First-principles data

According to r²SCAN, Y4C2BiSb (P-6m2, No. 187) has a L* (CIELAB colour) of 77, a redness (a*) of -2, a CIELAB yellow-blue coordinate b* of 4 and a colour coordinate C* (CIELAB) of 4.

At the r²SCAN level, TiRuPt (Cm) shows a L* (CIELAB colour) of 83, a redness (a*) of -1, a CIELAB yellow-blue coordinate b* of -1 and a colour coordinate C* (CIELAB) of 1.

At the r²SCAN level, Gd2VZnAs2O2 (P-4m2, No. 115) shows a L* (CIELAB colour) of 58, a redness (a*) of 1, a CIELAB yellow-blue coordinate b* of -8 and a colour coordinate C* (CIELAB) of 8.

At the r²SCAN level, Sc3Cu7Zn2 (R-3m, No. 166) shows a L* (CIELAB colour) of 81, a redness (a*) of 0.00, a CIELAB yellow-blue coordinate b* of 17 and a colour coordinate C* (CIELAB) of 17.